HSE06 hybrid DFT gives AgCu2AsTe4 (I-42m) (remark: doubtful) a calculated band gap of 0.21 eV.